Calculated properties

TiNb₃C₂N₂ [#123] by PET-OMat-S (machine-learned potential) -> E_f -0.87 eV/atom
BaNiRhP₂ [#119] by DFT-HSE06 -> E_f -0.92 eV/atom
Ba₃La [#123] by DFT (LDA) -> E_f 0.13 eV/atom
CdHg₃Zn₂S₆ [#156] by PET-MAD-S 1.6 (machine-learned potential) -> E_f -0.56 eV/atom
ZnHg₅Se₄Te₂ [#156] by DFT-r2SCAN -> E_f -0.28 eV/atom
YPd₅Te [#123] by r2SCAN+SOC -> E_f -0.64 eV/atom
AuAg₄ [#71] by optB88-vdW -> E_f -0.04 eV/atom
Pt₃STe₄Se [#146] by rVV10 -> E_f -0.34 eV/atom